Computed values

When a (0001)-oriented RhCu2 surface (space group P-3m1) (18.8 Å film) is calculated with BLYP, the density of states within about 0.2 eV of the Fermi level is 0.872 states/eV per atom.
We ran r2SCAN+SOC on a (110)-oriented LaPt surface (space group Fm-3m) (12.6 Å film) and found that its density of states within about 0.2 eV of the Fermi level is 0.545 states/eV per atom.
We ran r2SCAN meta-GGA on the (001) surface of Ti2Fe3Pt4 (space group C2/m) (15.3 Å film) (remark: doubtful) and found that its density of states within about 0.2 eV of the Fermi level is 0.675 states/eV per atom, its spin polarisation near the Fermi level is -20.86 % and its largest spin moment on one atom is 3.343 μB.
When the (010) surface of ScHfGe4 (space group Amm2) (7.6 Å film) is calculated with r2SCAN meta-GGA, the density of states within about 0.2 eV of the Fermi level is 0.627 states/eV per atom.
We ran DFT-LDA on Ti2NbZn3 (space group P4/mmm) and found that its density of states within about 0.2 eV of the Fermi level is 0.958 states/eV per atom.
When a (110)-oriented L21 ScPd2Al surface (4.5 Å film) is calculated with DFT (PBEsol), the density of states within about 0.2 eV of the Fermi level is 0.608 states/eV per atom.
We ran DFT (PBEsol) on a (100)-oriented W2RuPt surface (space group I4/mmm) (7.8 Å film) (remark: doubtful) and found that its density of states within about 0.2 eV of the Fermi level is 0.907 states/eV per atom.
When a (100)-oriented Rh2O3(II)-type Fe2O3 surface (6.9 Å film) is calculated with DFT-LDA, the density of states within about 0.2 eV of the Fermi level is 1.122 states/eV per atom, the spin polarisation near the Fermi level is -18.54 % and the largest spin moment on one atom is 3.233 μB.
When the (100) surface of CaRuNiSi2 (space group I-4m2) (4.0 Å film) is calculated with DFT (PBEsol) (remark: doubtful), the density of states within about 0.2 eV of the Fermi level is 0.728 states/eV per atom.
When the (100) surface of AgCu2Al (space group Pmmn) (4.3 Å film) is calculated with DFT (PBEsol), the density of states within about 0.2 eV of the Fermi level is 0.463 states/eV per atom.
We ran DFT-LDA on a (001)-oriented Ti2ZnO surface (space group Cmcm) (10.3 Å film) and found that its density of states within about 0.2 eV of the Fermi level is 0.713 states/eV per atom.
We ran HSE06 hybrid DFT on a (11-20)-oriented Ru2RhCo3 surface (space group P3m1) (3.9 Å film) and found that its density of states within about 0.2 eV of the Fermi level is 0.295 states/eV per atom, its spin polarisation near the Fermi level is 7.46 % and its largest spin moment on one atom is 2.349 μB.
We ran HSE12 on the (11-20) surface of Be6NiZn (space group R-3m) (7.3 Å film) and found that its density of states within about 0.2 eV of the Fermi level is 0.190 states/eV per atom.
When a (100)-oriented La4Cu2O surface (space group I4/mmm) (7.4 Å film) is calculated with BLYP, the density of states within about 0.2 eV of the Fermi level is 1.355 states/eV per atom.
We ran MS-B86bl on a (110) slab of BaGa2Al4 (about 9 Å thick (on the ordered crystal's own axes), with In for the outermost Ga) (remark: doubtful) and found that its density of states within about 0.2 eV of the Fermi level is 0.364 states/eV per atom.
When a (010)-oriented Y3Co2Sn3 surface (space group C2/m) (4.3 Å film) is calculated with HSE12s, the density of states within about 0.2 eV of the Fermi level is 0.711 states/eV per atom.